Al7GaRu5 (space group I4mm, no. 107) / r²SCAN / spin polarization P of the electric current (P < 0 for minority spin) 0.00 % / smallest principal value of the plasma frequency tensor 2.02 eV / largest principal value of the plasma frequency tensor 4.37 eV / ρ × λ 22.6 10⁻¹⁶ Ω m² / minimum ρλ over the transport axes 16.9 10⁻¹⁶ Ω m² / product of bulk resistivity and mean free path along the least favourable axis 66.9 10⁻¹⁶ Ω m²
GaZn6RhSb8 (space group P1, no. 1) / r2SCAN+rVV10 / density ρ 6.73 g/cm^3 / energy relative to competing phases 142 meV/atom / cohesive energy of the solid 2.61 eV atom⁻¹ / D(EF) 0.17 per eV per atom
HfBe4N4 (space group P2/c, no. 13) / HSE06 / computed minimum direct energy gap 3.69 eV / computed band gap including spin-orbit coupling 3.34 eV
HfTa2O11P2F2 (space group P21, no. 4) / r2SCAN+rVV10 / volume per atom 14.6 A^3/atom
Ba3UO6 (space group R-3), (21-34) surface / r2SCAN+rVV10 / surface energy σ 0.84 J/m²
Ag2SiTe3(100) surface (space group Cmc21, no. 36) / r²SCAN / IP 5.07 eV
Fe2Pd7 (space group Fmmm), (011) surface / r²SCAN / surface energy σ 1.79 J/m²
VMn3N4 (space group Pm-3m, no. 221) / r²SCAN / bulk elastic modulus 219 GPa
Cd14GeTe16 (space group P1), (001) surface / r2SCAN+rVV10 / surface energy σ 0.46 J/m²
MgTa5N6 (space group P63/mmc) / r²SCAN / E_form -1.32 eV atom⁻¹
W4Ta (space group I4/mmm, no. 139) / r²SCAN / magnetic moment 0.00 Bohr magnetons per atom
Ni3Sr4O10 (space group Pbca, no. 61) / r²SCAN / E_form -2.05 eV atom⁻¹